Calculated properties

formula, symmetry, functional, wavenumber of the lowest-lying optical phonon at the Brillouin zone centre (negative if imaginary) [cm-1]
ZnSnS2, R-3m, WC, 48.22
HfVO4, I41md, SevenNet-l3i5 (machine-learned potential), 97.61